First-principles data

r2SCAN + Boltzmann transport with electron-phonon scattering predicts that L12 Ir$_3$Zr (remark: this method missed its lab check) has an intrinsic (phonon-limited) resistivity ρ at 295 K of 9.13 uOhm cm and a phonon-limited electron mean free path at 295 K, calculated as ρλ divided by the phonon-limited resistivity of 9.20 nm.
r2SCAN + Boltzmann transport with electron-phonon scattering predicts that B2 RhSc (No. 221) (remark: this method missed its lab check; may not be converged) has an intrinsic (phonon-limited) resistivity ρ at 295 K of 3.62 uOhm cm and a phonon-limited electron mean free path at 295 K, calculated as ρλ divided by the phonon-limited resistivity of 48.1 nm.
r2SCAN + Boltzmann transport with electron-phonon scattering predicts that InMgLi$_2$ (No. 225) (remark: this method missed its lab check) has an intrinsic (phonon-limited) resistivity ρ at 295 K of 8.77 uOhm cm and a phonon-limited electron mean free path at 295 K, calculated as ρλ divided by the phonon-limited resistivity of 13.3 nm.
r2SCAN + Boltzmann transport gives NiSc (No. 221) (remark: this method missed its lab check) an intrinsic (phonon-limited) resistivity ρ at 295 K of 8.29 uOhm cm, an intrinsic (phonon-limited) resistivity ρ at 373 K of 10.6 uOhm cm and an intrinsic (phonon-limited) resistivity ρ at 673 K of 19.4 uOhm cm.
r2SCAN + Boltzmann transport predicts that 211 MAX phase AlTa$_2$C (remark: this method missed its lab check) has a ρ$_{ph}$ along the a axis at 295 K of 9.72 uOhm cm, an electron-phonon resistivity at 295 K along [001] of 51.6 uOhm cm and an average electrical resistivity over crystal directions at 295 K, phonon scattering only of 13.3 uOhm cm.
r2SCAN + Boltzmann transport with electron-phonon scattering predicts that CdAu$_3$ (No. 221) (remark: this method missed its lab check) has an intrinsic (phonon-limited) resistivity ρ at 295 K of 6.21 uOhm cm and a phonon-limited electron mean free path at 295 K, calculated as ρλ divided by the phonon-limited resistivity of 14.2 nm.
r2SCAN + Boltzmann transport gives SrAu5 (P6/mmm) (remark: this method missed its lab check) a ρ$_{ph}$ along the a axis at 295 K of 23.2 uOhm cm, an electron-phonon resistivity at 295 K along [001] of 8.35 uOhm cm and an average electrical resistivity over crystal directions at 295 K, phonon scattering only of 14.6 uOhm cm.
RPBE + Boltzmann transport with electron-phonon scattering gives L12 Pd$_3$Y (remark: the same calculation in r2SCAN missed its lab check) an intrinsic (phonon-limited) resistivity ρ at 295 K of 7.97 uOhm cm and a phonon-limited electron mean free path at 295 K, calculated as ρλ divided by the phonon-limited resistivity of 21.0 nm.
PBEsol + Boltzmann transport with electron-phonon scattering gives Cu3Au-type Pb$_3$Na (remark: the same calculation in r2SCAN missed its lab check) an intrinsic (phonon-limited) resistivity ρ at 295 K of 22.8 uOhm cm and a phonon-limited electron mean free path at 295 K, calculated as ρλ divided by the phonon-limited resistivity of 4.35 nm.
r2SCAN + Boltzmann transport gives CaCu5-type SrCu5 (P6/mmm) (remark: this method missed its lab check) a ρ$_{ph}$ along the a axis at 295 K of 13.6 uOhm cm, an electron-phonon resistivity at 295 K along [001] of 6.84 uOhm cm and an average electrical resistivity over crystal directions at 295 K, phonon scattering only of 10.2 uOhm cm.
r2SCAN + Boltzmann transport with electron-phonon scattering predicts that AlB2-type NbB2 (P6/mmm) (remark: this method missed its lab check) has a ρ$_{ph}$ along the a axis at 295 K of 9.81 uOhm cm, an electron-phonon resistivity at 295 K along [001] of 9.72 uOhm cm, a phonon-limited electrical resistivity at 295 K from the direction-averaged conductivity of 9.78 uOhm cm and a phonon-limited electron mean free path at 295 K, calculated as ρλ divided by the phonon-limited resistivity of 6.16 nm.
r2SCAN + spin-orbit coupling + Boltzmann transport gives NiAs-type NiSb (remark: the same calculation in r2SCAN missed its lab check) a ρ$_{ph}$ along the a axis at 295 K of 8.00 uOhm cm, an electron-phonon resistivity at 295 K along [001] of 10.3 uOhm cm and an average electrical resistivity over crystal directions at 295 K, phonon scattering only of 8.65 uOhm cm.